compound & system & method & result \\
\hline
clean Mo(110) surface & Mo(CO)6 adsorbed on a full inhibitor layer of methanethiol (bound by MeSH → CH3S* + ½ H2; 7.8 per nm²), less one molecule per cell,, A = 1.54 nm² per cell & r2SCAN+rVV10 & minimum C(molecule)–H(inhibitor) distance 2.62 angstrom; height of the precursor Mo atom above the topmost heavy atom of the undisturbed layer 3.0 angstrom; Bader net charge of the adsorbate -0.14 e \\
clean Ru(0001) surface & (2,4-dimethylpentadienyl)(ethylcyclopentadienyl)ruthenium adsorbed on a full inhibitor layer of bis(dimethylamino)dimethylsilane (bound by SiMe2(NMe2)2 → SiC6H17N2* + ½ H2; 1.9 per nm²), A = 1.57 nm² per cell & r2SCAN+rVV10 & minimum C(molecule)–H(inhibitor) distance 2.63 angstrom; height of the precursor Ru atom above the topmost heavy atom of the undisturbed layer 1.7 angstrom; Bader net charge of the adsorbate 0.00 e \\